Calculated properties

| crystal | space group | case | theory | result |
|---|---|---|---|---|
| MoCr4Pt | F-43m | - | AM05 | average DOS within approximately ±0.4 eV of the Fermi level 0.960 states/eV per atom |
| Cd5Zn5S8Se2 | Cm | neutral Zn vacancy (site 5 of 5), 40-atom cell, from the pure elements | PET-OMat-S (machine-learned potential) | formation enthalpy 3.62 eV |
| Al5PSb4 | Cm | S substituting for P, 1 in 5 | DFT-r2SCAN | energy of substitution 0.38 eV |
| YScO3 | Pnma | (001) surface, 5.4 Å film | r2SCAN+D3(BJ) | surface energy 1.76 J m⁻² |